| formula | symmetry | case | theory | remark | electron affinity [eV] | experiment |
|---|---|---|---|---|---|---|
| In2GaAl2P5 | R3m | (11-20) surface plane, t_film = 4.0 Å | revPBE+D3(BJ) | - | 3.71 | - |
| KInTe2 | I4/mcm | (101) surface, 5.7 Å film | HSE06@PBE | - | 2.43 | - |
| wurtzite AlN | P63mc | (10-10) surface, 16.2 Å film | r2SCAN meta-GGA | - | 2.55 | AlN (wurtzite, P63mc): electron affinity 1.9 eV (298 K) |
| SiGeN2O | P2_1 | (100) surface plane, t_film = 9.7 Å | GGA-PBE | - | 4.06 | - |
| Hg2ZnS2Se | P3m1 | (11-20) surface plane, t_film = 10.4 Å | HSE06+D4 | - | 4.55 | - |
| rock-salt lithium chloride | - | (110) surface plane, t_film = 7.2 Å | HSE06 hybrid DFT | - | 1.42 | - |
| In2SeS | P3m1 | 2D sheet, 2-layer stack | PBE+D4 | - | 4.49 | - |
| scandium(III) chloride | - | 2D sheet | HSE03 | - | 3.79 | - |
| LiNbO3-type lithium tantalate | - | (11-20) surface plane, t_film = 10.4 Å | r²SCAN+rVV10 | - | 3.25 | - |
| B4N3P | P3m1 | (11-20) surface, 6.7 Å film | r2SCAN meta-GGA | - | 3.53 | - |
| Ga3AlIn2N6 | P31m | (10-10) surface plane, t_film = 14.8 Å | HSE06@PBE | - | 3.86 | - |
| PbS | - | (001) film, about 12 Å thick | r²SCAN+rVV10 | - | 2.94 | - |
| CdSn2O3 | C2/m | (100) surface plane, t_film = 9.1 Å | GGA-PBE | - | 2.94 | - |
| molysite (iron(III) chloride) | R-3 | 2D sheet, 3-layer stack | rVV10 | not the ground state | 6.90 | - |
| Sn2SiGeSe4S4 | - | sheet | GGA-PBE | - | 5.64 | - |
| NaLiS2 | C2/m | (010) surface, 6.9 Å film | HSE06@PBE | - | 3.21 | - |